Computed values

fluorine impurity at the CSL Σ5 (210)[001] symmetric tilt boundary in fcc copper, most stable interstitial site, one solute atom per 0.86 nm² by r²SCAN (remark: this method missed its lab check) -> solute segregation energy, referenced to a substitutional site in bulk Cu (negative values favour segregation) -0.93 eV